Computed values

We ran DFT-r2SCAN on Mn2Ni2H in Cmce and found that its volume is 10.3 A^3/atom. When Rb3UTe4(010) in No. 13 is calculated with r2SCAN+rVV10, the VBM depth below vacuum is 3.84 eV. We ran DFT-r2SCAN on Sc2InN3 in No. 38 and found that its E_f is -1.38 eV per atom. When LiGa2AsS2 in No. 119 is calculated with DFT-r2SCAN, the volume is 20.9 A^3/atom.